[the RPA on formation and cohesion (on r²SCAN's orbitals)] ordered Hg0.75Cd0.25Te in #215: formation energy by the RPA = -0.25 eV per atom, cohesive energy by the RPA = 1.63 eV per atom
[the study of adsorption in HSE06+D4 (starting from r²SCAN's structures)] UK4O5 (110) in #87, slab: large: adsorption energy of CO by HSE06+D4 = -0.55 eV